Calculated properties

compound; space group; case; theory; remark; result
4H-carborundum; -; v_Si-N_Si complex, lowest-energy state along the hop path; r2SCAN meta-GGA; not checked against measurements; "relaxation volume for q = -2, EF at the VBM -8.6 Å³; relaxation volume (charge state -2, electron reservoir at the CBM) -9.3 Å³"
wurtzite gallium mononitride; P6₃mc; v_Ga-Zr_Ga complex, lowest-energy state along the hop path; HSE06 hybrid DFT; "a rival form or path lies close; not checked against measurements"; "relaxation volume for q = -2, EF at the VBM 8.2 Å³; relaxation volume (charge state -2, electron reservoir at the CBM) -4.0 Å³"
diamond cubic Si; Fd-3m; B on Si's site next to Zn on Si's site, in its lowest form at each charge; DD-r²SCAN; the spin is unsure; "relaxation volume in charge state 0 -8.1 Å³; lower bound over defect orientations of the formation energy change per unit tensile biaxial strain in the (001) plane, defect charge 0 26 meV/%; maximum dE_f/dε over defect orientations for biaxial tensile strain in the (001) plane, charge state 0 82 meV/%; rate of change of the formation energy with uniaxial-stress tensile strain along [110], q = 0, lowest value over orientations -20 meV/%; highest slope of formation energy vs. tensile strain among defect orientations, uniaxial stress along [110], charge 0 44 meV/%"
monoclinic HfO2; P21/c; Mg on Hf's site next to interstitial H, in its lowest form at each charge; DD-r²SCAN; not checked against measurements; "relaxation volume for q = -1, EF at the VBM 2.0 Å³; relaxation volume (charge state -1, electron reservoir at the CBM) 0.8 Å³; biaxial strain coefficient of the formation energy ((001) plane, tensile strain positive) in charge state -1, Fermi energy at the valence-band maximum -25 meV/%; rate of change of formation energy with axial tensile strain, stress applied along [100] only, charge -1, electron chemical potential at the valence band maximum -71 meV/%"
periclase (magnesium monoxide); -; N_O-F_O complex, most favourable atomic arrangement for each defect charge; HSE06 hybrid DFT; not checked against measurements; "relaxation volume in charge state 0 5.4 Å³; lower bound over defect orientations of the formation energy change per unit tensile biaxial strain in the (001) plane, defect charge 0 -79 meV/%; maximum dE_f/dε over defect orientations for biaxial tensile strain in the (001) plane, charge state 0 -70 meV/%; rate of change of the formation energy with uniaxial-stress tensile strain along [110], q = 0, lowest value over orientations -38 meV/%; highest slope of formation energy vs. tensile strain among defect orientations, uniaxial stress along [110], charge 0 -32 meV/%"
beta-Ga2O3; C2/m; Ca on Ga's site, in its lowest form at each charge; HSE06 hybrid DFT; not checked against measurements; "relaxation volume for q = -1, EF at the VBM 12.8 Å³; relaxation volume (charge state -1, electron reservoir at the CBM) 5.4 Å³; biaxial strain coefficient of the formation energy ((001) plane, tensile strain positive) in charge state -1, Fermi energy at the valence-band maximum -226 meV/%; rate of change of formation energy with axial tensile strain, stress applied along [100] only, charge -1, electron chemical potential at the valence band maximum -50 meV/%"
wurtzite aluminium nitride; P6₃mc; v_Al defect, most favourable atomic arrangement for each defect charge; HSE06 hybrid DFT; not checked against measurements; "relaxation volume for q = -1, EF at the VBM 4.0 Å³; relaxation volume (charge state -1, electron reservoir at the CBM) -3.0 Å³; biaxial strain coefficient of the formation energy ((001) plane, tensile strain positive) in charge state -1, Fermi energy at the valence-band maximum -218 meV/%; minimum ∂E_form/∂ε over orientations, uniaxial tension along [100] with lateral relaxation, charge state -1, Fermi level at Ev -100 meV/%; max. dE_f/dε over orientations (uniaxial stress ∥ [100], tensile ε > 0, q = -1, EF = E_VBM) -66 meV/%"
monoclinic indium gallium zinc oxide; P2/m; Li_Zn-Li_Zn complex, cations ordered, energetically most favourable configuration at each charge; r2SCAN meta-GGA; "the pair may not be bound; not checked against measurements"; "relaxation volume for q = -2, EF at the VBM -6.6 Å³; relaxation volume (charge state -2, electron reservoir at the CBM) -12.9 Å³; biaxial strain coefficient of the formation energy ((001) plane, tensile strain positive) in charge state -2, Fermi energy at the valence-band maximum -100 meV/%; rate of change of formation energy with axial tensile strain, stress applied along [100] only, charge -2, electron chemical potential at the valence band maximum -20 meV/%"